Formula; Case; Theory; Remark; Result
reaction CH3CH(CH3)OH* → CH3CH(CH3)O* + H* on Ru(0001) precovered with 0.6 p-cymene per nm²; 1.59 nm² cell, cymene: p-cymene; RPBE//rev-vdW-DF2; any barrier to entering the layer is left out; ETS relative to the gas-phase reactant 0.91 eV
MoO2F2(ads) → MoO2F(ads) + F(ads) on Mo(110) at an O precoverage of 10.7 nm⁻²; lateral cell area: 1.12 nm²; optB88-vdW//rev-vdW-DF2; "the same calculation in rev-vdW-DF2 missed its lab check on clean surfaces' barriers; the layer has a lower arrangement that the search missed; the layer rearranges into a higher form than its reference, and a lower one may exist"; "ETS relative to the gas-phase reactant -2.27 eV; ΔETS relative to the clean surface (gas-phase reference for both) 1.40 eV"